DFT results

compound & method & remark & electron Schottky barrier [eV] & hole Schottky barrier [eV] \\
\hline
PrB₆(111) on AlPO₄(0001) & r²SCAN+rVV10 with HSE06 band edges & this method failed a lab check: a barrier's change between two metals on one substrate; 4f levels left out & 2.72 & 5.12 \\
SrPd₂(111) on rhombohedral Al₂O₃(0001) & r²SCAN+rVV10 with HSE06 band edges & this method failed a lab check: a barrier's change between two metals on one substrate & 3.07 & 5.13 \\
Fdd2 Y3Ge5(001) on P-4m2 InGaAs2(112) [zincblende (110)] & r²SCAN+rVV10 with HSE06 band edges & this method failed a lab check: a barrier's change between two metals on one substrate & 0.0995 & 0.460 \\
Nb₂AlC(0001) on AlF₃(0001) & r²SCAN+rVV10 with HSE06 band edges & this method failed a lab check: a barrier's change between two metals on one substrate & 2.43 & 8.31 \\